{"compound": "ordered Mg0.75Zn0.25O", "space_group": "Pm-3m, cubic", "method": "PBE", "mean atomic volume [Å^3/atom]": 9.9}
{"compound": "EuYIr2As4", "space_group": "Immm, orthorhombic", "method": "PBE+U", "mean atomic volume [Å^3/atom]": 20.0}
{"compound": "Cu3TaAs2I2", "space_group": "Imm2, orthorhombic", "method": "PBEsol", "mean atomic volume [Å^3/atom]": 24.1}
{"compound": "LaCd2Ge2", "space_group": "P-3m1, trigonal", "method": "PBEsol", "mean atomic volume [Å^3/atom]": 24.2}
{"compound": "ordered W0.5Mo0.5SSe", "space_group": "P-6m2, hexagonal", "system": "+1% axial strain in the [1-100] direction", "method": "GFN1-xTB (tight binding)", "remark": "doubtful: it relaxed to a cell whose proportions differ from the given one's by over 8%", "mean atomic volume [Å^3/atom]": 18.3}
{"compound": "Hg3S2Se", "space_group": "P3m1, trigonal", "system": "2 GPa", "method": "PET-OMAD-S (machine-learned potential)", "mean atomic volume [Å^3/atom]": 25.6}
{"compound": "Li3Ga", "space_group": "Fm-3m", "method": "PBE", "mean atomic volume [Å^3/atom]": 16.2}
{"compound": "RuPdPtNi", "space_group": "Pmmm", "method": "vdW-DF-cx", "mean atomic volume [Å^3/atom]": 13.5}
{"compound": "perovskite RbMnF3", "space_group": "Pm-3m", "method": "CHGNet 0.3.0 (machine-learned potential)", "mean atomic volume [Å^3/atom]": 15.9}
{"compound": "PtZnGa2", "space_group": "P-3m1, trigonal", "method": "PET-OMAD-S (machine-learned potential)", "mean atomic volume [Å^3/atom]": 17.4}
{"compound": "Sc2In2AlN5", "space_group": "R3m", "system": "-1.2% biaxial strain in the (0001) plane", "method": "PET-OMat-S (machine-learned potential)", "mean atomic volume [Å^3/atom]": 11.3}
{"compound": "KLaTi2O6", "space_group": "I-42m", "method": "MACE-MPA-0+D3(BJ) (machine-learned potential)", "mean atomic volume [Å^3/atom]": 11.9}